First-principles data

KGeNbO5 in P-1 was studied in DFT (r2SCAN), where its computed band gap equals 3.65 eV.
MoDyO4Br in P-1, #2 was studied in hybrid DFT (HSE06) (remark: 4f levels left out), where its computed band gap equals 2.77 eV.